Calculations on a Pb_Al center in tetragonal Al₂Ti (space group I4/mmm, #139) (1 of 18 replaced) with DFT-r2SCAN yield a DOS near E_F (about ±0.4 eV) of 0.546 states/eV per atom. Calculations on a neutral Nᵢ center in orthorhombic Ti₄MgN₅ (space group Immm, #71) (50 atoms per supercell) with DFT-r2SCAN yield a DOS near E_F (about ±0.4 eV) of 0.289 states/eV per atom. With HSE12s, we obtain for a tetragonal MoCs₂OCl₅(100) slab (space group I4mm, #107) (thickness t = 14.3 Å) an E_vac − E_CBM of 4.12 eV. With DFT-PBEsol, we obtain for monoclinic Bi₂Rh₂Sr (space group P2₁/m, #11) a formation enthalpy of -0.43 eV/atom. With DFT-r2SCAN, we obtain for a neutral V_Au center (6-fold site) in hexagonal Au₄PdSr (space group P6̄m2, #187) (36 atoms per supercell) (remark: doubtful) a DOS near E_F (about ±0.4 eV) of 0.240 states/eV per atom. Calculations on Ba4MgIn (space group P4/mmm) with DFT-r2SCAN yield a lattice constant a of 4.347 Å, a c of 15.63 Å, a crystal density of 3.871 g/cc, a mean NN distance of 3.693 Å and a minimum nearest-neighbour distance of 3.646 Å. Calculations on monoclinic TaSrBa₂O₆ (space group C2/m, #12) with DFT-HSE06 yield a DOS near E_F (about ±0.2 eV) of 0.744 states/eV per atom. Calculations on an orthorhombic Co₂FeScSb₂(010) slab (space group Pmn2₁, #31) (thickness t = 8.2 Å) with DFT-PBEsol yield a mean NN distance of 2.417 Å, a vertical distance between the film's topmost and bottommost nuclei of 6.234 Å and a minimum nearest-neighbour distance of 2.217 Å. With DFT-r2SCAN, we obtain for SnBiSe3 (space group P21/m) a lattice constant a of 6.923 Å, a b-axis lattice constant of 4.064 Å, a c of 10.61 Å, a crystal density of 6.368 g/cc, a mean NN distance of 2.811 Å and a β (conventional cell) of 99.37 deg. With DFT-r2SCAN, we obtain for P substituting for C (site 3 of 8) in TaNbC2 (space group R3m) (4.17% P) a lattice constant a of 3.182 Å, a c of 62.42 Å, a mean dopant-site bond length (CN = 6) of 2.458 Å and a volumetric strain based on volume per atom of 1.976 %. With DFT-PBEsol, we obtain for a trigonal Mo₅Ta(112̄0) slab (space group P3̄m1, #164) (thickness t = 6.7 Å) a γ_surf of 3.22 J/m^2. With DFT-HSE06, we obtain for the (100) surface of CsPb2F5 (space group I4/mmm) (9.4 Å film) a mean NN distance of 2.365 Å, a vertical distance between the film's topmost and bottommost nuclei of 8.534 Å and a minimum nearest-neighbour distance of 2.149 Å.